O vacancy with 2 F atoms added near the interface between orthorhombic HfO2(100) and amorphous SiO2, 0.3 Å from interface 1, on the orthorhombic HfO2 side | HISS (remark: one site in one model; a metastable level in HSE06; the same calculation in HSE06 missed its lab check) | thermodynamic transition level (+1/0) with respect to the valence band maximum of orthorhombic HfO2: 1.70 eV